crystal & symmetry & system & method & remark & result \\
\hline
otherwise bare InAs(110) & - & reaction PH3(g) + CH3* → PH2* + CH4(g) (exchange with a surface group; the molecule's H atom bonds to the surface group's C atom, and the rest of the molecule stays on the surface) at a surface In atom, H on an adjacent As, 1.57 nm² surface cell & HSE06-D3(BJ)//r2SCAN+rVV10 & not checked against measurements & E$_{ads}$ before reaction (negative = bound) -0.90 eV; energy of reaction between isolated reactants and isolated products -0.99 eV; reaction energy to the adsorbed product state, referenced to the separated reactants, before desorption -1.27 eV; desorption energy of the gas-phase product 0.28 eV \\
hexagonal La2O3 & P-3m1 & Hf on La's site next to Hf on La's site, charge -1, spin 1/2, about C1 symmetry, nucleus: Hf with 6 O at 2.10 to 2.17 Å, part of the defect, 3.79 Å from the atom with the most spin & PBEsol on HSE06 geometries & this charge is never the stable one; the cell is far too small for this state; the isotropic part lacks core polarization & isotropic hyperfine coupling constant of ¹⁷⁷Hf 16.6 MHz; dipolar ¹⁷⁷Hf hyperfine coupling constant T (A∥ = a$_{iso}$ + 2T) 0.22 MHz \\
elementary step CH$_{2}$CCH$_{2}$* → CH$_{2}$CCH* + H* on the Al/Cu-terminated η2-CuAl(001) surface, with cell axes ordered b < c < a & - & - & RPBE//rev-vdW-DF2 & not checked against measurements & energy change of the surface reaction, each species adsorbed on its own 0.94 eV \\
O$_{2}$Si & P4$_{1}$2$_{1}$2, #92 & tetragonal α-cristobalite, [110] tension, other five stress components relaxed & DFT-r2SCAN & the structure may change to another form before the highest stress; past the first instability in r2SCAN & interatomic distance of the most elongated Si-O neighbor pair at 52.5% strain in tension 1.766 Å; interatomic distance of the most elongated Si-O neighbor pair at 53.8% strain in tension 1.805 Å \\
Ru atom inserted into amorphous La$_{2}$Hf$_{2}$O$_{7}$ & - & charge q = -1, E$_{F}$ − E$_{VBM}$ = E$_{g}$/2, mean of the per-cell minimum-energy sites & DFT-r2SCAN & not checked against measurements; a learned potential made the glass & heat of solution relative to bulk Ru 4.11 eV; solution energy relative to an isolated Ru atom -2.17 eV \\
bare TiSi$_{2}$ (001) substrate (C54 phase) & - & reacted WCl6 (split into Cl3W (on Si and Ti) and 3 × Cl (on Ti)), coverage 0.64 × 10¹⁴ cm⁻² & r2SCAN on r2SCAN+rVV10 geometries & the thin slab distorts; the surface is metastable, as it has a lower form; other products may be lower & work function of the adsorbate-covered surface 5.22 eV \\
the reaction CH3OH* → CH2OH* + H* on Ir(111) precovered with 1.9 (EtCp) per nm² & - & 1.61 nm² cell & RPBE//rev-vdW-DF2 & the reactant is unbound in this method, so this means little & intrinsic activation energy of the surface step, from the adsorbed reactant 0.84 eV \\
amorphous indium gallium zinc oxide with an atomic ratio of In:Ga:Zn = 4:1:1 & - & In atom (neighbours O at 2.11, 2.15, 2.25, 2.30 and 2.55 Å; H at 1.80 Å; nearest metal In at 3.15 Å; 1.8 Å from the defect) at an O vacancy holding one H (charge -1; as H on metal; the missing O was bonded to 4 In; nearest metals In at 1.9 Å, In at 1.9 Å, In at 2.2 Å, In at 2.7 Å and In at 3.9 Å) & DFT-r2SCAN & such values missed their lab check, which had only other elements; a learned potential made the glass; it may ionize in a larger cell; metals trap two of the electrons, and in HSE06 such forms are almost never as stable as charge +1 & ¹¹⁵In C_Q -300 MHz; quadrupolar asymmetry parameter η$_{Q}$ 0.82 \\
SiClF$_{3}$* → SiClF$_{2}$* + F* on Si-terminated HfSi(210) (b < c < a) & - & - & r2SCAN+rVV10//rev-vdW-DF2 & not checked against measurements & energy change of the surface reaction, each species adsorbed on its own -1.21 eV \\
In-Zn-O in the amorphous phase (In:Zn at. ratio 1:2) & - & O atom (bonded to 2 In and 2 Zn; 2.42 Å from the defect) at interstitial H (charge -1; as H on metal; nearest metals Zn at 1.7 Å, Zn at 1.8 Å, In at 2.9 Å, Zn at 3.0 Å and Zn at 3.2 Å) & LAK on r2SCAN geometries & such values missed their lab check; a learned potential made the glass; usually not the lowest form at this charge & C_Q (e²qQ/h) of ¹⁷O 1.42 MHz \\
c-BN & - & vanadium replacing B, charge -1, spin 3/2, about C3v symmetry, nucleus: B with 4 N at 1.50 to 1.59 Å, 2.57 Å from the atom with the most spin, mean of 3 alike & r2SCAN on HSE06 geometries & the sign means little, as η is near 1 & boron-11 quadrupole coupling constant (QCC) 0.49 MHz \\
amorphous In-Ga oxide (In:Ga = 1:5) & - & O atom (bonded to 3 Ga; 3.28 Å from the defect) at interstitial H (charge +1; as a hydroxyl; nearest metals Ga at 2.3 Å, Ga at 2.6 Å, Ga at 2.8 Å, Ga at 2.8 Å and Ga at 2.8 Å) & HSE06 on r2SCAN geometries & such values missed their lab check; a learned potential made the glass & C_Q (e²qQ/h) of ¹⁷O 3.86 MHz \\